According to r2SCAN, Sn substituting for Al in H6AlO4I (space group C2/c) (1 in 4) has a substitution energy of 6.06 eV.

At the r2SCAN level, Ca2YAu3 intermetallic (space group Cmmm) shows an energy of formation of -0.87 eV per atom.

At the PBEsol level, L12 Rh3Ti shows a density of states within about 0.4 eV of the Fermi level of 0.887 states/eV per atom.

According to r2SCAN+D3(BJ), a neutral As-on-In antisite in InGaAl4As6 (space group P3m1) (48-atom cell, from the pure elements) has a defect formation energy of 1.72 eV.

At the r2SCAN level, FLa2NSe (space group C2/m) (remark: doubtful) shows a hole mass (harmonic mean over directions) of 1.657 m_e.

At the rVV10 level, the (0 0 1) face of MgZrCo intermetallic (space group Cmcm) (11.9 Å thick) (remark: doubtful: it includes the strain energy of another functional's geometry) shows a surface energy of 1.69 J/m².

At the r2SCAN+D4 level, a neutral Se vacancy (V(Se)) in La3O3Se (space group R-3) (simulation box of 28 atoms) shows a net spin moment of the cell of 0.000 μB and a largest spin moment on one atom of 0.029 μB.

At the DSH level, S-site Se (Se(S)) (site 3 of 4) in titanium tin sulfide (TiSn3S8) (space group P-3m1) (substituted fraction x = 1/24) shows a computed widest gap near the Fermi level of 1.607 eV and a computed gap between filled and empty levels of 1.607 eV.

According to HISS, CoPd4Al5 intermetallic (space group P4/mmm) has a net moment of 0.17 μB per atom.

According to HSE06, Fe-site Mn (Mn(Fe)) in barium niobium iron oxide (Ba3NbFe2O9) (space group P-3m1) (substituted fraction x = 1/4) has a density of states within about 0.4 eV of the Fermi level of 0.053 states/eV per atom, a spin polarisation near the Fermi level of 99.99 %, a net spin moment of the cell of 17 μB and a largest spin moment on one atom of 4.136 μB.

At the r2SCAN+D3(BJ) level, a two-dimensional crystal of CaO4Sb2 (space group C2/m) (thickness 1 layer) shows a computed smallest direct gap of 3.753 eV.

At the r2SCAN+D3(BJ) level, the (11-20) surface of InGa2BAs4 (space group R3m) (5.9 Å film) (remark: doubtful: it includes the strain energy of another functional's geometry) shows a surface energy of 0.62 J/m².

According to r2SCAN+D3(BJ), a neutral As vacancy (V(As)) (site 2 of 5) in Al2As5Ga6P3 (space group Pm) (simulation box of 32 atoms) (remark: doubtful) has a net spin moment of the cell of 0.481 μB and a largest spin moment on one atom of 0.103 μB.

According to HSE06, the Mg2Se2Te3Zn3(11-20) surface (space group R3m) (8.5 Å thick) has an electron affinity of 3.26 eV.

At the HSE06 level, the (11-20) face of francium potassium chloride (FrKCl2) (space group R-3m) (11.7 Å thick) shows an electron affinity of 1.24 eV.

At the LDA level, the L21 AlCu2Mn(1 1 0) surface (6.2 Å thick) shows a net moment of 0.94 μB per atom.

At the r2SCAN level, the (101) surface of Sc5Zn4Al (space group P4/mmm) (9.7 Å film) shows a work function of 3.65 eV.

At the optPBE-vdW level, La2Rh intermetallic (space group R-3m) (remark: doubtful: it includes the strain energy of another functional's geometry) shows an energy of formation of -0.58 eV per atom.

At the DD-PBE0 level, SNAS (Al3NbO14Si2Sr3) shows a computed band gap of 6.92 eV.

At the PBEsol level, the (110) surface of MgZnSe2 (space group I-42d) (4.1 Å film) shows an ionization potential of 6.13 eV.

At the HSE12+SOC level, the (001) surface of WMo2Si6 (space group Fmmm) (6.8 Å film) shows a density of states within about 0.2 eV of the Fermi level of 0.326 states/eV per atom.

At the HSE06 level, the (1 0 0) face of HfPd2Cu intermetallic (space group Pmmn) (9.1 Å thick) shows a computed band gap of 0.00 eV.

According to HISS, MnRh2Ga intermetallic (space group Fm-3m) has a density of states within about 0.2 eV of the Fermi level of 0.193 states/eV per atom, a spin polarisation near the Fermi level of -25.16 % and a largest spin moment on one atom of 4.277 μB.

According to HSE06, the (110) surface of CaSbO4 (space group P-1) (11.4 Å film) has an electron affinity of 3.02 eV.